{"compound": "hexagonal La2O3", "space_group": "P-3m1, no. 164", "system": "O self-interstitial, total spin moment of 0 μB in the 0 charge state and 1 μB in the -1 charge state, with a metastable structure in the 0 charge state", "method": "DD-r²SCAN", "remark": "a lower electronic state was found; one charge is never the lowest (negative U); one vibration describes it poorly; such values missed their lab check", "Huang Rhys factor (charge 0, from the geometry of charge -1)": 48, "effective phonon energy (charge 0, along the 0/-1 configuration coordinate) [meV]": 62, "effective phonon energy (charge -1, along the 0/-1 configuration coordinate) [meV]": 20}
{"compound": "α-Al2O3", "space_group": "R-3c", "system": "F on O's site next to interstitial H, net spin 0 μB at charge +2 and 1 μB at charge +1, in a metastable form at charge +2", "method": "DFT-r2SCAN", "remark": "one charge is never the lowest (negative U); the pair isn't bound at some charges; one vibration describes it poorly; from an extrapolated curve; such values missed their lab check", "Huang Rhys factor (charge +1, from the geometry of charge +2)": 60}
{"compound": "alpha-quartz SiO2", "space_group": "P3221", "system": "N on O's site next to interstitial Li, net spin 1 μB at charge -1 and 0 μB at charge -2, in a metastable form at charge -1", "method": "HISS", "remark": "one charge is never the lowest (negative U); the pair isn't bound at some charges; one vibration describes it poorly; such values missed their lab check", "Huang Rhys factor (charge -1, from the geometry of charge -2)": 36, "effective phonon energy (charge -1, along the -1/-2 configuration coordinate) [meV]": 61, "Huang Rhys factor (charge -2, from the geometry of charge -1)": 66, "effective phonon energy (charge -2, along the -1/-2 configuration coordinate) [meV]": 37, "emission width at 0 K (hole capture at charge -2) [eV]": 0.61}
{"compound": "monoclinic Ga2O3", "system": "missing Ga atom complexed with O-site S, with the Ga site 4-coordinated by O (⟨d⟩ = 1.84 Å) and the O site 3-coordinated by Ga (⟨d⟩ = 1.91 Å), net spin moment 0 μ_B at q = -1, 1 μ_B at q = -2, q = -1 metastable", "method": "DD-r²SCAN", "remark": "the same atoms are lower as another defect; a lower electronic state was found; one charge is never the lowest (negative U); one vibration describes it poorly; such values missed their lab check", "Huang Rhys factor (charge -1, from the geometry of charge -2)": 36, "effective phonon energy (charge -1, along the -1/-2 configuration coordinate) [meV]": 65, "effective phonon energy (charge -2, along the -1/-2 configuration coordinate) [meV]": 39}
{"compound": "4H-SiC", "space_group": "P63mc", "system": "S on C's site next to interstitial H, on the quasi-cubic site of C, net spin 0 μB at charge +3 and 1 μB at charge +2", "method": "DFT-HSE06", "remark": "a lower electronic state was found; it has rearranged away from the named sites; one charge is never the lowest (negative U); the pair isn't bound at some charges; one vibration describes it poorly; such values missed their lab check", "Huang Rhys factor (charge +3, from the geometry of charge +2)": 19, "effective phonon energy (charge +3, along the +3/+2 configuration coordinate) [meV]": 140, "effective phonon energy (charge +2, along the +3/+2 configuration coordinate) [meV]": 82}
{"compound": "B4 ZnO", "system": "Zn-site Ir, overall spin moment 2 μB when the defect charge is +1, 3 μB when it is 0", "method": "DFT-r2SCAN", "remark": "one charge would lose its carrier to a band; one vibration describes it poorly; from an extrapolated curve; such values missed their lab check", "Huang Rhys factor (charge 0, from the geometry of charge +1)": 58}